Within vdW-DF-C09, SbBP$_{2}$ (P3m1, No. 156) is found to have an energy of formation of 0.08 eV per atom. Gd$_{2}$CoTiO$_{6}$ (gadolinium cobalt titanium oxide) (Fm-3m, No. 225) was studied in GGA-PBEsol, where its energy of formation equals -2.73 eV per atom. RbAg2SbTe4 (I-42m) was studied in PET-OMAD-S (machine-learned potential), where its energy of formation equals -0.15 eV per atom. GeNbSi5W2 (Cm) was studied in r²SCAN, where its energy of formation equals -0.29 eV per atom. Within GGA-PBE, Pb$_{2}$SSe (R-3m, No. 166) is found to have an energy of formation of -0.56 eV per atom. Within SevenNet-0 (machine-learned potential), WNb$_{2}$CrN$_{4}$ (tungsten niobium chromium nitride) (P-3m1, No. 164) (remark: not the ground state) is found to have an energy of formation of -0.54 eV per atom. Within DFT-LDA, Ge$_{2}$SSe (P2$_{1}$/c, No. 14) is found to have an energy of formation of -0.28 eV per atom. Within GGA-PBE, bridgmanite (MgSiO3) (Pnma) is found to have an energy of formation of -2.62 eV per atom. In the lab, MgSiO3 (Pnma) shows a formation enthalpy of -1450 kJ/mol (perovskite, 298 K). LaMgGa intermetallic (P-6m2, No. 187) was studied in GGA-PBE (remark: doubtful: it includes the strain energy of another functional's geometry), where its energy of formation equals -0.36 eV per atom. PtCdPb (Imma) was studied in PET-OMat-S (machine-learned potential), where its energy of formation equals -0.16 eV per atom. Within GGA-PBE, AlAgSSe (Cc, No. 9) (remark: doubtful: it includes the strain energy of another functional's geometry) is found to have an energy of formation of -0.68 eV per atom. Within SevenNet-0 (machine-learned potential), BaSr$_{2}$Hf$_{3}$O$_{9}$ (barium strontium hafnium oxide) (P4/mmm, No. 123) is found to have an energy of formation of -3.41 eV per atom. Within SevenNet-0 (machine-learned potential), HfSnSe$_{4}$ (hafnium tin selenide) (P-4m2, No. 115) is found to have an energy of formation of -0.70 eV per atom. TiTaNb$_{2}$Co$_{8}$ intermetallic (P3m1, No. 156) was studied in GGA-PBEsol, where its energy of formation equals -0.25 eV per atom. Within GGA-PBEsol, Sr2AsF (P4/mmm) is found to have an energy of formation of -2.14 eV per atom. Within PET-MAD-S 1.6 (machine-learned potential), RuCuAl intermetallic (F-43m, No. 216) is found to have an energy of formation of 0.22 eV per atom. Within rSCAN, perovskite AlTi$_{3}$C is found to have an energy of formation of -0.69 eV per atom. Within GGA-PBE, TaNbC$_{2}$ (tantalum niobium carbide) (P3m1, No. 156) is found to have an energy of formation of -0.47 eV per atom. Within GGA-PBE, Sr$_{2}$PbSnO$_{6}$ (strontium lead tin oxide) (C2/m, No. 12) is found to have an energy of formation of -1.96 eV per atom. Within GGA-PBE, NbW (Pm-3m) (remark: doubtful: it includes the strain energy of another functional's geometry) is found to have an energy of formation of -0.04 eV per atom. Within SevenNet-l3i5 (machine-learned potential), tetragonal ZnNi is found to have an energy of formation of -0.26 eV per atom. Sr$_{2}$ZrHfO$_{6}$ (strontium zirconium hafnium oxide) (Pmm2, No. 25) was studied in GGA-PBEsol, where its energy of formation equals -3.39 eV per atom. In$_{4}$ISe$_{2}$S (Cm, No. 8) was studied in GGA-PBE, where its energy of formation equals -0.34 eV per atom. Ga$_{2}$InPAs$_{2}$ (P3m1, No. 156) was studied in PET-OMat-S (machine-learned potential), where its energy of formation equals -0.28 eV per atom. Within r²SCAN, CdHgZnTe3 (P3m1) is found to have an energy of formation of -0.42 eV per atom. Within r²SCAN, SnGeO$_{4}$ (Imm2, No. 44) is found to have an energy of formation of -1.79 eV per atom. Within r²SCAN, KYZr$_{2}$O$_{6}$ (potassium yttrium zirconium oxide) (Amm2, No. 38) is found to have an energy of formation of -3.46 eV per atom. Within rev-vdW-DF2, Zr$_{2}$S$_{3}$Se (P3m1, No. 156) is found to have an energy of formation of -1.62 eV per atom. Within LAK, monoclinic tungstic oxide (P2$_{1}$/c, No. 14) (remark: doubtful: it includes the strain energy of another functional's geometry) is found to have an energy of formation of -2.40 eV per atom. When it is measured, the formation enthalpy is -201.45 kcal/mol (298 K, yellow form). HfMoN$_{2}$ (hafnium molybdenum nitride) (P-3m1, No. 164) was studied in GGA-PBE, where its energy of formation equals -0.80 eV per atom. Within rSCAN, Tl2SnGeCl6 (P4/mmm) (remark: doubtful: it includes the strain energy of another functional's geometry) is found to have an energy of formation of -1.02 eV per atom. Within DFT-LDA, Ag$_{2}$In$_{2}$Sb (silver indium antimonide) (Cm, No. 8) (remark: doubtful: it includes the strain energy of another functional's geometry) is found to have an energy of formation of 0.09 eV per atom.